Within SevenNet-0 (machine-learned potential), Li incorporated on the Mg sublattice (Li_Mg) in Ca₃MgO₄ in Pmmm (1/4 substitution) (remark: doubtful) is found to have a substitution energy of 2.13 eV.
Ag incorporated on the Cu sublattice (Ag_Cu) in NaCuZrS₃ in Cmcm (1/6 substitution) was studied in DFT-r2SCAN, where its substitution energy equals 1.01 eV.
ZrRhCuSi2 in F222 was studied in DFT (LDA), where its density of states within about 0.4 eV of the Fermi level equals 0.494 states/eV per atom.
A neutral As interstitial in Sc3AsS2 in Immm (30-atom cell, from the pure elements) was studied in rMS-RPBEl (remark: doubtful: it includes the strain energy of another functional's geometry), where its defect formation energy equals 4.04 eV.
Within DFT-HSE06, a (1 1 0) slab of Mg₄GaSn₅ in P4/mmm (slab thickness = 4.7 Å) is found to have a calculated band gap of 0.00 eV.
A neutral Li interstitial in NbW3Se6Te2 in Pm (24-atom cell) was studied in DFT (LDA) (remark: doubtful: the cells may differ in a second way, such as a distortion that only some of them made, so their differences needn't come from the stated change), where its density of states within about 0.4 eV of the Fermi level equals 0.217 states/eV per atom.
Within DFT-r2SCAN, neutral antisite Fe on the Ge sublattice (Fe_Ge) (site 2 of 3) in MgFe₆Ge₆ in P6/mmm (39 atoms per supercell) is found to have a mean outward shift of the defect site's first shell of neighbours of 0.032 Å and a largest shift of a host atom of 0.109 Å.
Within DFT (LDA), the (110) surface of TiFe2Ga in Fm-3m (8.1 Å film) is found to have a net moment of 0.34 μB/atom.
Hf incorporated on the La sublattice (Hf_La) (site 1 of 3) in La₃BiO₃ in C2/m (1/18 substitution) was studied in DFT-r2SCAN, where its net spin moment of the cell equals 1 μB and its largest spin moment on one atom equals 0.041 μB.
The (001) surface of MgYSc in P4/nmm (13.8 Å film) was studied in DFT-r2SCAN, where its surface energy equals 1.27 J/m2.
CsBi₂F₇ in Cmmm was studied in SevenNet-0 (machine-learned potential), where its energy of formation equals -2.53 eV/atom.
Sb incorporated on the Te sublattice (Sb_Te) in CdGa₂Se₂Te₂ in C2 (1/10 substitution) was studied in DFT-r2SCAN, where its net spin moment of the cell equals 1 μB and its largest spin moment on one atom equals 0.328 μB.
N incorporated on the C sublattice (N_C) (next to 3 Cr and 3 Hf) in Hf₃CrAl₂C₂ in P3m1 (1/8 substitution) was studied in PBEsol+DMFT, where its largest lasting moment of a d shell in the paramagnet equals 1.355 μB and its largest instantaneous moment of a d shell equals 2.394 μB.
Within DFT-PBEsol, RaCoN3 in C2/m (remark: without LO-TO splitting) is found to have a top optical phonon of 1875 cm-1.
Within DFT-HSE06, Y₃RhPd₂InSn₂ in Amm2 (remark: doubtful: it includes the strain energy of another functional's geometry) is found to have an energy of formation of -1.08 eV/atom.
Within r2SCAN+D3(BJ), Y incorporated on the Zr sublattice (Y_Zr) in Rb₂ZrCl₄Br₂ in C2/m (1/4 substitution) (remark: doubtful: the moment doesn't fit the electron count, so bands are partly filled on this k-mesh) is found to have a net spin moment of the cell of 0.698 μB and a largest spin moment on one atom of 0.101 μB.
In experiments on bulk AlP (zincblende, F-43m), the band gap is 2.43 eV (300 K, indirect). The (11-20) surface of wurtzite AlP in P63mc (3.9 Å film) was studied in HSE06@PBE, where its calculated band gap equals 3.05 eV.
A (1 0 0) slab of CaAu₂Al in Pnma (slab thickness = 7.5 Å) was studied in DFT-r2SCAN, where its density of states within about 0.2 eV of the Fermi level equals 0.474 states/eV per atom.
Within PBEsol+SOC, the (11-20) surface of CoPtNiAl in R3m (4.0 Å film) is found to have a work function of 4.61 eV.
Mo₈Ru in I4/mmm was studied in DFT-r2SCAN, where its calculated band gap equals 0.00 eV.
Within DFT-PBEsol, the neutral C interstitial (Cᵢ) in Sc₃HfAl₈ in P3m1 (36 atoms per supercell) is found to have a density of states within about 0.4 eV of the Fermi level of 0.485 states/eV per atom.
Within rVV10, In on a lattice site (In_Ag) in Ag in Fm3̄m (1/27 substitution) (remark: doubtful: it includes the strain energy of another functional's geometry) is found to have a substitution energy of -0.07 eV.
Within SOGGA, Ru₂Ir₂CuAl₃ in R3̄m is found to have a calculated band gap of 0.00 eV.
ScGa₂CrO₆ in R3 was studied in B3PW91, where its net moment equals 0.30 μB/atom.
Within DFT-PBEsol, Ti₂NbVO₈ in Imm2 is found to have a net moment of 0.16 μB/atom.
Within r2SCAN+SOC, In substituting for Si in Rh3Si in I4/mcm (1 in 8) is found to have a substitution energy of 2.00 eV.
Within DFT-HSE06, a neutral Ba vacancy (site 2 of 2) in Ba3ScNb2O9 in P-3m1 (45-atom cell) (remark: doubtful: the average over energy may be far from the value at the Fermi level itself, and can even change the other way) is found to have a density of states within about 0.4 eV of the Fermi level of 0.145 states/eV per atom.
Within HISS, FePt₃Ga in C2/c is found to have a calculated band gap of 0.00 eV.
ScSbSe₃ in P2₁/m was studied in rVV10, where its mean electron mass equals 0.66 m_e.
Zr₂Mo₃Ir in P6₃/mmc was studied in PET-OMAD-S (machine-learned potential), where its bulk modulus equals 195 GPa.
Ge incorporated on the Al sublattice (Ge_Al) in NbAuAl in P6̄m2 (1/12 substitution) was studied in DFT-HSE06 (remark: doubtful: it includes the strain energy of another functional's geometry), where its substitution energy equals 0.53 eV.
Within DFT (LDA), RuZn₃Cd₃ in C2/m is found to have a density of states within about 0.4 eV of the Fermi level of 0.382 states/eV per atom.